First-principles data

At the DFT-r2SCAN level, AmCm3V4O16 (C222) shows a Cm 5f PDOS per atom integrated over occupied states of 7.1, an ε_5f − E_VBM (Cm, occupied states) of -1.76 eV, a number of 3d electrons per vanadium atom in filled states of 2.9, a band center ε_3d − E_VBM of occupied V states of -4.95 eV, a number of 2p electrons per oxygen atom in filled states of 4.8 and a band center ε_2p − E_VBM of occupied O states of -3.96 eV.

According to DFT-r2SCAN, rubidium silver selenide (RbAg5Se3) (P4/nbm) has a 4d-projected local density of states at the Fermi level per eV per silver atom of 0.021 and a 4p-projected local density of states at the Fermi level per eV per selenium atom of 0.12.